Calculated properties

cubic gallium arsenide, complex of a vacant gallium site and a silicon dopant on a gallium site, charge 0, spin 1, about C1 symmetry, nucleus: As with 3 Ga at 2.43 to 2.46 Å, 3.66 Å from the atom with the most spin by DD-PBE0 on HSE06 geometries (remark: the ground state is unsure; rough, as it's sensitive to the k-mesh; the isotropic part lacks core polarization) => isotropic ⁷⁵As hyperfine coupling a 98.8 MHz, axial ⁷⁵As hyperfine coupling b (A∥ = a + 2b) 10.4 MHz